We ran transition-state theory on r²SCAN+rVV10 on HfCl4 adsorbed on a full inhibitor layer of thiophene (bound by thiophene → C4H3S* + ½ H2; 4.7 per nm²) on bare Cu(111) (1.48 nm² cell) (remark: not checked against measurements; with estimated vibrations) and found that its Arrhenius activation energy of molecular desorption (250 °C) is 0.48 eV, its log10 of the prefactor of molecular desorption in s⁻¹ (250 °C) is 16.8, its log10 of the rate constant of molecular desorption in s⁻¹ (150 °C) is 11.1, its log10 of the rate constant of molecular desorption in s⁻¹ (250 °C) is 12.2 and its log10 of the rate constant of molecular desorption in s⁻¹ (350 °C) is 12.9.
We ran transition-state theory on rev-vdW-DF2//r²SCAN+rVV10 on triisobutylaluminium adsorbed on a full inhibitor layer of (dimethylamino)trimethylsilane (bound by SiMe3(NMe2) → SiC5H14N* + ½ H2; 2.0 per nm²), less one molecule per cell, on bare Mo(110) (1.54 nm² cell) (remark: not checked against measurements; with estimated vibrations) and found that its Arrhenius activation energy of molecular desorption (250 °C) is 1.99 eV, its log10 of the rate constant of molecular desorption in s⁻¹ (150 °C) is -3.1, its log10 of the rate constant of molecular desorption in s⁻¹ (250 °C) is 1.4 and its log10 of the rate constant of molecular desorption in s⁻¹ (350 °C) is 4.5.
We ran transition-state theory on optB88-vdW//r²SCAN+rVV10 on tricarbonyl(trimethylenemethane)ruthenium adsorbed on a full inhibitor layer of benzoic acid (bound by PhCOOH → C7H5O2* + ½ H2; 1.9 per nm²), less one molecule per cell, on clean (0001) facet of Ru (1.57 nm² supercell) (remark: not checked against measurements; with estimated vibrations) and found that its Arrhenius activation energy of molecular desorption (250 °C) is 3.23 eV, its log10 of the rate constant of molecular desorption in s⁻¹ (150 °C) is -20.3, its log10 of the rate constant of molecular desorption in s⁻¹ (250 °C) is -12.9 and its log10 of the rate constant of molecular desorption in s⁻¹ (350 °C) is -7.9.
We ran transition-state theory on HSE06-D3(BJ)//r²SCAN+rVV10 on MoCl5 adsorbed on a full inhibitor layer of 3-hexyne (bound by hexyne + H* → C6H11*; 2.7 per nm²), less one molecule per cell, on model native oxide of W: a-WO3, 4.1 OH nm⁻² (1.46 nm² supercell) (remark: not checked against measurements; one patch of a glass that a learned potential made; with estimated vibrations) and found that its Arrhenius activation energy of molecular desorption (400 °C) is 0.90 eV, its log10 of the rate constant of molecular desorption in s⁻¹ (250 °C) is 9.4, its log10 of the rate constant of molecular desorption in s⁻¹ (400 °C) is 11.4 and its log10 of the rate constant of molecular desorption in s⁻¹ (550 °C) is 12.6.
We ran transition-state theory on ωB97M-V//r²SCAN+rVV10 on HfCl4 adsorbed on a full inhibitor layer of (dimethylamino)dimethyl(3,3,3-trifluoropropyl)silane (bound by SiMe2(C2H4CF3)(NMe2) + H* → SiC5H10F3* + C2H7N; 2.1 per nm²), less one molecule per cell, on amorphous SiO2 surface with an OH density of 4.1 nm⁻² (1.45 nm² supercell) (remark: not checked against measurements; one patch of a glass that a learned potential made; the slab has a lower form; with estimated vibrations) and found that its Arrhenius activation energy of molecular desorption (250 °C) is 1.02 eV, its log10 of the rate constant of molecular desorption in s⁻¹ (150 °C) is 5.6, its log10 of the rate constant of molecular desorption in s⁻¹ (250 °C) is 7.9 and its log10 of the rate constant of molecular desorption in s⁻¹ (350 °C) is 9.5.
When bis(ethylcyclopentadienyl)ruthenium adsorbed on a full inhibitor layer of benzaldehyde (bound by benzaldehyde → benzaldehyde*; 2.2 per nm²), less one molecule per cell, on clean (100) surface of TiN (1.78 nm² supercell) is calculated with transition-state theory on r²SCAN+rVV10 (remark: not checked against measurements; with estimated vibrations), the Arrhenius activation energy of molecular desorption (250 °C) is 1.45 eV, the log10 of the prefactor of molecular desorption in s⁻¹ (250 °C) is 18.2, the log10 of the rate constant of molecular desorption in s⁻¹ (150 °C) is 0.9, the log10 of the rate constant of molecular desorption in s⁻¹ (250 °C) is 4.3 and the log10 of the rate constant of molecular desorption in s⁻¹ (350 °C) is 6.5.
We ran transition-state theory on r²SCAN+rVV10 on HfCl4 adsorbed on a full inhibitor layer of (3-aminopropyl)triethoxysilane (bound by APTES → SiC9H22NO3* + H*; 1.7 per nm²), less one molecule per cell, on amorphous Si3N4 with 4.3 NH2 and 4.3 NH per 100 Å² of surface (1.16 nm² supercell) (remark: not checked against measurements; one patch of a glass that a learned potential made; the slab has a lower form; with estimated vibrations) and found that its Arrhenius activation energy of molecular desorption (250 °C) is 2.36 eV, its log10 of the prefactor of molecular desorption in s⁻¹ (250 °C) is 18.8, its log10 of the rate constant of molecular desorption in s⁻¹ (150 °C) is -9.3, its log10 of the rate constant of molecular desorption in s⁻¹ (250 °C) is -3.9 and its log10 of the rate constant of molecular desorption in s⁻¹ (350 °C) is -0.3.
When MoCl5 adsorbed on a full inhibitor layer of benzenethiol (bound by PhSH → C6H5S* + ½ H2; 2.0 per nm²), less one molecule per cell, on clean (110) facet of W (1.48 nm² supercell) is calculated with transition-state theory on rev-vdW-DF2//r²SCAN+rVV10 (remark: not checked against measurements; with estimated vibrations), the Arrhenius activation energy of molecular desorption (400 °C) is 6.32 eV, the log10 of the rate constant of molecular desorption in s⁻¹ (250 °C) is -42.2, the log10 of the rate constant of molecular desorption in s⁻¹ (400 °C) is -28.6 and the log10 of the rate constant of molecular desorption in s⁻¹ (550 °C) is -20.0.
We ran transition-state theory on optB88-vdW//r²SCAN+rVV10 on GaCl3 adsorbed on a full inhibitor layer of (dimethylamino)trimethylsilane (bound by SiMe3(NMe2) + H* → SiC3H9* + C2H7N; 2.5 per nm²), less one molecule per cell, on amorphous HfO2 surface with an OH density of 6.7 nm⁻² (1.19 nm² supercell) (remark: not checked against measurements; one patch of a glass that a learned potential made; with estimated vibrations) and found that its Arrhenius activation energy of molecular desorption (250 °C) is 1.81 eV, its log10 of the rate constant of molecular desorption in s⁻¹ (150 °C) is -3.4, its log10 of the rate constant of molecular desorption in s⁻¹ (250 °C) is 0.7 and its log10 of the rate constant of molecular desorption in s⁻¹ (350 °C) is 3.5.
We ran transition-state theory on r²SCAN+rVV10 on tetrakis(dimethylamido)hafnium adsorbed on a full inhibitor layer of butanethiol (bound by BuSH + OH* → C4H9S* + H2O; 3.8 per nm²) on disordered RuO2 layer on Ru(0001), with 3.8 OH per nm² (a model of ruthenium's native oxide) (1.57 nm² cell) (remark: not checked against measurements; its electronic state is in doubt; one patch of a glass that a learned potential made; with estimated vibrations) and found that its Arrhenius activation energy of molecular desorption (250 °C) is 1.03 eV, its log10 of the prefactor of molecular desorption in s⁻¹ (250 °C) is 19.1, its log10 of the rate constant of molecular desorption in s⁻¹ (150 °C) is 6.7, its log10 of the rate constant of molecular desorption in s⁻¹ (250 °C) is 9.1 and its log10 of the rate constant of molecular desorption in s⁻¹ (350 °C) is 10.7.
When HfCl4 adsorbed on a full inhibitor layer of (dimethylamino)trimethylsilane (bound by SiMe3(NMe2) → SiC4H12N* + CH3*; 1.1 per nm²) on bare WC(0001), ending in W (0.88 nm² cell) is calculated with transition-state theory on rev-vdW-DF2//r²SCAN+rVV10 (remark: not checked against measurements; with estimated vibrations), the Arrhenius activation energy of molecular desorption (250 °C) is 1.66 eV, the log10 of the rate constant of molecular desorption in s⁻¹ (150 °C) is -2.2, the log10 of the rate constant of molecular desorption in s⁻¹ (250 °C) is 1.6 and the log10 of the rate constant of molecular desorption in s⁻¹ (350 °C) is 4.1.
We ran transition-state theory on rev-vdW-DF2//r²SCAN+rVV10 on HfCl4 adsorbed on a full inhibitor layer of aniline (bound by aniline → aniline*; 1.3 per nm²), less one molecule per cell, on clean (111) facet of Ir (1.59 nm² supercell) (remark: not checked against measurements; a better pose may have been missed; with estimated vibrations) and found that its Arrhenius activation energy of molecular desorption (250 °C) is 1.92 eV, its log10 of the rate constant of molecular desorption in s⁻¹ (150 °C) is -5.6, its log10 of the rate constant of molecular desorption in s⁻¹ (250 °C) is -1.2 and its log10 of the rate constant of molecular desorption in s⁻¹ (350 °C) is 1.8.